Pnma Na2S5(110)/Pbam Ca2SnO4(010) / r2SCAN+rVV10 / work of separation W_sep: 0.62 J m-2 / shortest film–substrate distance: 2.21 Å / interfacial dipole: 0.23 eV
C2/m NiPS3(001)/R-3 La4Ti3O12(0001) / r2SCAN+rVV10 / work of separation W_sep: 0.54 J m-2 / shortest film–substrate distance: 3.26 Å / interfacial dipole: 0.21 eV
P63/mmc AgAlO2(10-10)/I4/mmm Ba3In2O6(001) / r2SCAN+rVV10 / work of separation W_sep: 0.52 J m-2 / shortest film–substrate distance: 2.69 Å / interfacial dipole: 0.86 eV
Ia-3 Gd2O3(110)/I4mm BaSrTi2O6(100) [perovskite (110)] / r2SCAN+rVV10 / work of separation W_sep: 1.31 J m-2 / shortest film–substrate distance: 2.23 Å / interfacial dipole: -1.18 eV
Im-3m Cs(110)/Fd-3m ZnGa2O4(110) / r2SCAN+rVV10 (remark: this method failed a lab check: work of separation) / work of separation W_sep: 1.12 J m-2
P4/nmm LaOF(101) on R-3m RbHoS2(0001) / r2SCAN+rVV10 / work of separation W_sep: 0.23 J m-2 / shortest film–substrate distance: 3.08 Å / interfacial dipole: 0.60 eV
Pnma LaGaO3(100)/P31c Si3N4(10-10) / r2SCAN+rVV10 / work of separation W_sep: 3.67 J m-2 / shortest film–substrate distance: 1.65 Å / interfacial dipole: -3.05 eV
P4/nmm LaSF(001)/Imma Zn2SnO4(010) [spinel (110)] / r2SCAN+rVV10 / work of separation W_sep: 1.14 J m-2 / shortest film–substrate distance: 2.21 Å / interfacial dipole: 0.62 eV